DFT results

Q: What does MACE-MPA-0+D3(BJ) (machine-learned potential) give for Sn_{Bi} (site 3 of 4) in Bi4Sb2S2Te7 (P1) (1 in 8)?
A: The ΔE_sub is 0.0 eV.

Q: What does HSE06 give for La_{Sr} in Ba5Sr4Ca4 (P-1) (1 in 8)?
A: The ΔE_sub is 0.5 eV.

Task: estimate the r²SCAN result for Zn_{In} (site 3 of 4) in In4AlP4As (Imm2) (1 in 12).
Answer: ΔE_sub 0.9 eV

Q: What does r²SCAN+SOC give for Ir_{Rh} (9-fold site) in ZrRhSn (P-62c) (1 in 12) (remark: doubtful: it includes the strain energy of another functional's geometry)?
A: The ΔE_sub is 0.2 eV.

Q: What does PBEsol give for S_{As} (site 4 of 4) in Al7P3As4 (P1) (1 in 8)?
A: The ΔE_sub is -0.1 eV.

Task: estimate the SevenNet-l3i5 (machine-learned potential) result for Fe_{Mn} in MgMnSn4 (Fmmm) (1 in 4).
Answer: ΔE_sub -0.2 eV

Task: estimate the LDA result for Sr substituting for K (9-fold site) in KInBr3 (P-3) (1 in 8) (remark: doubtful: it includes the strain energy of another functional's geometry).
Answer: ΔE_sub -0.9 eV

Q: What does HSE06 give for Sn_{Mg} in zinc blende magnesium selenide (1 in 27)?
A: The ΔE_sub is 3.1 eV.